First-principles data

Compound; Space group; System; Theory; Remark; Result
(0001) Sc₃S₂ surface; No. 167; film thickness 8.8 Å; mBEEF; -; work function φ 4.23 eV
double perovskite MgLa₂GeO₆; -; V_{O}[0] defect, relative to the pure elements, supercell of 30 atoms; SCAN+rVV10; doubtful: it includes the strain energy of another functional's geometry; formation enthalpy 5.68 eV
Sc₂Mn₃Cd₄; No. 69; -; HISS; -; "electronic density of states near the Fermi level (within about 0.4 eV) 0.402 states/eV per atom; spin polarisation of the electronic states near the Fermi level -18.04 %; largest single-site spin moment (m_max) 4.311 Bohr magnetons"
Zr5ZnSn3; P63/mcm; Ga substituting for Sn, 1 in 12; PBEsol; -; electronic density of states near the Fermi level (within about 0.4 eV) 0.737 states/eV per atom
LiCaCl₃; No. 161; -; r2SCAN; -; "length of lattice vector a 6.670 angstrom; lattice parameter c 18.20 angstrom"
Co₂HfSi₂; No. 139; Zr_{Hf} defect, 1/5 substitution; r2SCAN+rVV10+SOC; -; electronic density of states near the Fermi level (within about 0.4 eV) 0.478 states/eV per atom
Sc5CO5; C2/m; neutral O vacancy (site 1 of 3), 33-atom cell; PBEsol; -; electronic density of states near the Fermi level (within about 0.4 eV) 0.263 states/eV per atom
(110) ordered Mg₂.₅Zn₀.₅Ga₂ surface; No. 123; film thickness 9.3 Å; HSE06; -; electronic density of states near the Fermi level (within about 0.2 eV) 0.335 states/eV per atom
(100) La₂Ni₂Zn surface; No. 71; film thickness 8.6 Å; PBEsol; -; electronic density of states near the Fermi level (within about 0.2 eV) 1.022 states/eV per atom
BiAsSe; No. 62; Sn_{As} defect, 1/8 substitution; PBEsol; -; electronic density of states near the Fermi level (within about 0.4 eV) 0.196 states/eV per atom
Mg4Pd2GaAl; P-6m2; Pt substituting for Pd (next to 3 Al and 8 Mg), 1 in 8; PBEsol; -; energy of substitution -0.76 eV
Sc₂N; No. 166; -; PBEsol; -; B0 103 GPa
(112̄0) KScSeTe surface; No. 160; film thickness 4.1 Å; PBEsol; -; EA 3.05 eV
(101) Ta₅Fe surface; No. 123; film thickness 9.1 Å; EAM (force field); -; γ_surf 2.59 J m-2
IrInO₄; No. 109; -; TM; doubtful: it includes the strain energy of another functional's geometry; enthalpy of formation -1.07 eV atom⁻¹
TiCu8; I4/mmm; Pt substituting for Cu (next to 10 Cu and 2 Ti), 1 in 24; PBEsol; -; electronic density of states near the Fermi level (within about 0.4 eV) 0.614 states/eV per atom